Calculated properties

WC predicts that Nb3CN2 in Pmmn has an electronic density of states near the Fermi level (within about 0.4 eV) of 0.456 states/eV per atom.

PET-OMat-S (machine-learned potential) predicts that MnFe2Pt9 in P4/mmm has a V/N of 15.0 Å^3/atom.